{"compound": "LaAsO4", "space_group": "I41/amd", "method": "HSE06+BSE", "remark": "doubtful", "binding energy of the lowest direct exciton [eV]": 0.879, "refractive index at 589 nm with excitons": 1.897}
{"compound": "HfCl4 (hafnium tetrachloride)", "space_group": "I-42m, no. 121", "method": "HSE06+BSE", "binding energy of the lowest direct exciton [eV]": 2.722, "energy of the lowest bright exciton [eV]": 4.020, "refractive index at 589 nm with excitons": 1.764}
{"compound": "Ba2CN2O", "space_group": "R-3m, no. 166", "method": "HSE06+BSE", "binding energy of the lowest direct exciton [eV]": 0.641, "energy of the lowest bright exciton [eV]": 3.558, "refractive index at 589 nm with excitons": 1.980}
{"compound": "lithium niobate-type magnesium metatitanate", "system": "uniaxially strained by -1.5% along [0001], zero transverse strain", "method": "HSE06+BSE", "binding energy of the lowest direct exciton [eV]": 0.838, "energy of the lowest bright exciton [eV]": 4.509, "refractive index at 589 nm with excitons": 2.306, "measured": "unstrained MgTiO3 (geikielite (hexagonal), R-3): refractive index 2.19 (mean index)"}